Simulation summary

CdMgSi2P4 (space group I-4), temperature: 300, grain: 50, mass of: Cd, mass: 24.3
functional: Boltzmann equation in r²SCAN+rVV10, with Cd's mass set to 24.3
wave-like tunneling fraction of the lattice thermal conductivity at 300 K from the Boltzmann transport equation in r2SCAN with the mass of one element altered: 0.54 %
four-phonon contribution to the total scattering rate of heat-carrying phonons at 300 K with one element's mass modified (BTE, r2SCAN): 8.1 %
phonon mean free path at 50% cumulative lattice thermal conductivity at 300 K (BTE, r2SCAN, one element's mass changed): 221.6 nm
lattice thermal conductivity along the a axis at 300 K from the Boltzmann transport equation in r2SCAN with the atomic mass of one element changed: 25.76 W/m·K
r2SCAN lattice thermal conductivity κ_lat in the b direction at 300 K from the Boltzmann transport equation with one element's mass altered: 25.76 W/m·K
κ_ph ∥ c (300 K, phonon BTE, DFT-r2SCAN, modified mass for one element): 26.12 W/m·K

sodium cuprate(III) (NaCuO2) (space group C2/m)
functional: HSE06
Δn at 193 nm (HSE06 bands): 1.052